Calculated properties

crystal; space group; system; theory; remark; result
α-cristobalite SiO2(101) with 4.9 single silanols per nm²; -; "O atom (in C3H9O3Si; bonded to 2 O) of the adsorbed product of the step O-SiMe3* + O3 → O-SiMe2(OOOMe)* (earlier: SiMe3(NMe2) binds at O-H and loses NMe2 as HNMe2), coverage 0.61 per nm²"; r²SCAN on r²SCAN+rVV10 geometries; the product may have lower forms; O Bader charge (ground state) -0.06 e
hydroxylated monoclinic HfO2(-111), with 2.3 terminal OH and 2.3 bridging OH per nm²; -; "surface O atom (bonded to 3 Hf, and to Hf of the adsorbate; 1.2 Å below the adsorbate-free surface's top heavy atom) beside the adsorbed product of the step O-H* + Hf(MeCp)2Me(OMe) → O-Hf(MeCp)Me(OMe)* + MeCpH, coverage 0.76 per nm²"; r²SCAN on r²SCAN+rVV10 geometries; the product may have lower forms; "O Bader charge (ground state) -1.35 e; Bader charge on core-ionised O, counting the hole's positive charge -0.83 e"
hydroxylated α-Al2O3(0001), with 15.3 bridging OH per nm²; -; "surface O atom (bonded to H and Al, and to Sn of the adsorbate; donating 2 H bonds to O; 0.3 Å above the adsorbate-free surface's top heavy atom) beside intact adsorbed SnCl4, coverage 0.73 per nm²"; r²SCAN on r²SCAN+rVV10 geometries; a bond of the surface opens; "O Bader charge (ground state) -1.40 e; Bader charge on core-ionised O, counting the hole's positive charge -0.89 e"
clean amorphous InGaZnO4 surface; -; "O atom (in OH; bonded to H, and to Ga and In of the surface) of reacted H2O (split into OH (on Ga and In) and H (on O)), 0.86 nm⁻² coverage"; r²SCAN on r²SCAN+rVV10 geometries; "one small patch, and a learned potential made the glass; other products may be lower"; "O Bader charge (ground state) -1.27 e; Bader charge on core-ionised O, counting the hole's positive charge -0.79 e; ΔN_Bader of the adsorbate (core-hole state minus ground state, overestimates charge transfer) 0.36"
beta-Si3N4 (0001) (clean surface); -; "O atom (in OH; bonded to H, and to Si of the surface; donating an H bond to N) of reacted H2O (split into OH (on Si) and H (on N)), 0.67 nm⁻² coverage"; r²SCAN on r²SCAN+rVV10 geometries; "the surface is metastable, as it has a lower form; other products may be lower"; "O Bader charge (ground state) -1.49 e; Bader charge on core-ionised O, counting the hole's positive charge -0.86 e; ΔN_Bader of the adsorbate (core-hole state minus ground state, overestimates charge transfer) 0.25"
bare Ir(111) slab; -; O atom (bonded to N) of intact adsorbed NO, 0.98 nm⁻² coverage; r²SCAN on r²SCAN+rVV10 geometries; -; "O Bader charge (ground state) -0.42 e; Bader charge on core-ionised O, counting the hole's positive charge -0.43 e; ΔN_Bader of the adsorbate (core-hole state minus ground state, overestimates charge transfer) 0.95"
HfZrO4; #7; F(O)–Mg(Hf), polar orthorhombic phase, alternating Hf/Zr (001) layers, charge state -1, O site coordinated by 2 Hf (2.04–2.13 Å) and 1 Zr (2.17 Å); r2SCAN; -; "Bader atomic charge at a single O site (distance to defect centre: 2.2 Å) -1.34 e; Bader atomic charge at a single O site (distance to defect centre: 2.4 Å) -1.34 e; ⟨q_Bader⟩ over 2 O atoms at 2.5 Å from the defect centre -1.34 e; Bader atomic charge at a single O site (distance to defect centre: 2.8 Å) -1.37 e; Bader atomic charge at a single O site (distance to defect centre: 2.9 Å) -1.32 e; Bader atomic charge at a single Zr site (distance to defect centre: 3.0 Å) 2.67 e"
monoclinic ZrO2; -; Pt(Zr) center, net charge 0 e; r2SCAN; -; "q_Bader(O) for one atom 2.0 Å from the defect center (lower of 2 distinct values at this distance) -1.20 e; q_Bader(O) at 2.0 Å from the defect centre (mean of 3 atoms, higher-valued of 2 distinct sets there) -1.12 e; ⟨q_Bader⟩ over 2 O atoms at 2.1 Å from the defect centre -1.21 e; Bader atomic charge at a single O site (distance to defect centre: 2.9 Å) -1.29 e; Bader atomic charge at a single Zr site (distance to defect centre: 3.2 Å) 2.66 e; ⟨q_Bader⟩ over 3 Zr atoms at 3.4 Å from the defect centre 2.66 e"